First-principles data

GaAuLa₂ (space group P4/mmm, tetragonal) | r²SCAN | size of the Ga NMR quadrupolar coupling CQ: 19.2 MHz | highest nuclear quadrupole resonance frequency of gallium: 9.62 MHz
AlTcGe (space group I4mm, tetragonal) | r²SCAN | conduction-band effective mass: 0.48 m_e
Lu(OH)2Cl (space group Pnma) | r2SCAN+rVV10 | dNN(O–H): 0.97 angstrom | dNN(Lu–O): 2.28 angstrom | dNN(H–Cl): 2.44 angstrom
Fe3Ni2 (space group R-3m) | r²SCAN | real permittivity ε′ at 633 nm: -6.2 | Im(ε) at 633 nm: 20
K2SnBr6 (space group P21/c) | r2SCAN+rVV10 | electron occupation of the 3p subshell per potassium atom: 6.0 | occupied K 3p band centre relative to the VBM: -11.82 eV | electron occupation of the 5s subshell per tin atom: 1.2 | occupied Sn 5s band centre relative to the VBM: -7.14 eV | electron occupation of the 5p subshell per tin atom: 1.9 | electron occupation of the 4p subshell per bromine atom: 5.4
AgPt₂B (space group Cmcm, orthorhombic) | r²SCAN | imaginary part of the interband dielectric function at 0.5 eV: 26 | imaginary part of the interband dielectric function at 0.75 eV: 28 | imaginary part of the interband dielectric function at 1 eV: 24 | imaginary part of the interband dielectric function at 1.25 eV: 31 | imaginary part of the interband dielectric function at 1.5 eV: 25 | imaginary part of the interband dielectric function at 2 eV: 22
Mg5PdAg2 (space group Pbam) | r²SCAN | mean net atomic charge of Mg from Bader analysis: 1.47 e | mean net atomic charge of Pd from Bader analysis: -2.83 e | mean net atomic charge of Ag from Bader analysis: -2.26 e
Zr₂HfMg₂ (space group I4/mmm, tetragonal) | r²SCAN | DOS at EF: 0.69 per eV per atom